Simulation summary

When BaZnGa (Cmce) is calculated with DFT-r2SCAN, the Fermi-level density of states is 0.74 per eV per atom.

When Au₄GaSb (P1̄) is calculated with DFT-r2SCAN, the Fermi-level density of states is 0.35 per eV per atom.

When Pd₆CuZn₂ (Fmmm) is calculated with DFT-r2SCAN, the Fermi-level density of states is 0.39 per eV per atom.

We ran DFT-r2SCAN on Ti₃Ni₂Ga₄ (C2/m) and found that its Fermi-level density of states is 0.49 per eV per atom.

We ran DFT-r2SCAN on Ta₃W (Cmmm) and found that its Fermi-level density of states is 0.98 per eV per atom.

We ran DFT-r2SCAN on Ti₃Ru₄Ge (Pmmm) and found that its Fermi-level density of states is 0.14 per eV per atom.

We ran DFT-r2SCAN on Sr2PtZn (P21/m) and found that its Fermi-level density of states is 0.57 per eV per atom.

We ran DFT-r2SCAN on TaAu4Zn5 (P4/mmm) and found that its Fermi-level density of states is 0.28 per eV per atom.